1. SrPd2Zn3 (Cmcm): r2SCAN meta-GGA ε1 at 633 nm -7.7, optical dielectric constant (imaginary part, 633 nm) 11
2. BaIr2GeP (I4mm): r2SCAN meta-GGA ε1 at 633 nm 8.0, optical dielectric constant (imaginary part, 633 nm) 18
3. BaIrBi3 (Pmn21): r²SCAN+rVV10 ε1 at 633 nm 4.5, optical dielectric constant (imaginary part, 633 nm) 19
4. Co6AlSi (P4/mmm): r2SCAN meta-GGA ε1 at 633 nm -6.7, optical dielectric constant (imaginary part, 633 nm) 30